When the point defect Hf(C) in 4H-carborundum [P6₃mc] (substitutional site 2b, coordination number 4 with Si ligands, mean bond length at the site 1.88 Å) is calculated with DD-RSH-CAM, the distance between Hf and its nearest neighbor C in the +3 charge state is 2.18 Å, the Hf off-site displacement, q = +3 is 1.54 Å, the distance between Hf and its nearest neighbor C in the +2 charge state is 2.18 Å, the Hf off-site displacement, q = +2 is 1.50 Å, the distance between Hf and its nearest neighbor C in the +1 charge state is 2.23 Å and the Hf off-site displacement, q = +1 is 1.45 Å.